chalcopyrite AgInS2 in I-42d, Ge substituting for In, 1 in 8 | r2SCAN meta-GGA | substitution energy: 1.90 eV
monoclinic Al4 As3 Sb1 in Cm, no. 8, S_{As} (site 3 of 4), 1/12 substitution | SG4 | substitution energy: 0.16 eV
orthorhombic Al3 W1 in Pmm2, no. 25, Mn_{W}, 1/8 substitution | HSE06 hybrid DFT (remark: doubtful: the cell isn't fully relaxed) | substitution energy: 0.25 eV
tetragonal O4 Sn1 Sr2 in P42/ncm, no. 138, Se_{O} (site 2 of 3), 1/16 substitution | r2SCAN+rVV10 | substitution energy: 5.36 eV
HfCoNiIn in F-43m, Pd substituting for Ni, 1 in 8 | r2SCAN+rVV10 | substitution energy: -0.40 eV
Y2Au3Ga4Al in C222, Zr substituting for Y, 1 in 6 | DFT (PBEsol) | substitution energy: 1.21 eV
monoclinic Al5 As6 Ga3 Sb2 in Cm, no. 8, Sn_{Sb} (next to 3 Al and 1 Ga), 1/6 substitution | DFT (PBEsol) | substitution energy: 0.90 eV
pyrite-type SiN2, Ge_{Si}, 1/8 substitution | mBEEF | substitution energy: 2.68 eV
hexagonal La1 Si1 Zn1 in P63/mmc, no. 194, Ge_{Si}, 1/12 substitution | HSE06 hybrid DFT (remark: doubtful: it includes the strain energy of another functional's geometry) | substitution energy: -0.24 eV
orthorhombic Ca1 Pb1 Sr1 in Pnma, no. 62, Sn_{Pb}, 1/8 substitution | DFT-LDA (remark: doubtful: it includes the strain energy of another functional's geometry) | substitution energy: -0.22 eV
cubic Mg1 O1 Sr3 in Pm-3m, no. 221, B_{O}, 1/8 substitution | SevenNet-l3i5 (machine-learned potential) | substitution energy: 6.94 eV
cubic Co1 Mn3 in Fm-3m, no. 225, Fe_{Mn} (next to 8 Mn), 1/24 substitution | r2SCAN meta-GGA (remark: doubtful: it includes the strain energy of another functional's geometry) | substitution energy: 9.22 eV
rhombohedral Mg4 Zn3 in R-3, no. 148, Cu_{Mg} (next to 8 Mg and 6 Zn), 1/16 substitution | PET-OMat-S (machine-learned potential) | substitution energy: -0.28 eV
trigonal Mo3 S5 Se3 Ti1 in P3m1, no. 156, Te_{Se} (site 3 of 3), 1/9 substitution | HSE06+D3(BJ) (remark: doubtful: it includes the strain energy of another functional's geometry) | substitution energy: 0.78 eV
Ta3AlC2 MAX phase, vanadium-for-Ta substitution (3-fold site), 1/24 substitution | HSE06 hybrid DFT | substitution energy: 0.35 eV
rhombohedral Al4 C6 Hf2 Zr1 in R-3m, no. 166, Sn_{Al} (site 1 of 2), 1/16 substitution | DFT (PBEsol) | substitution energy: 1.95 eV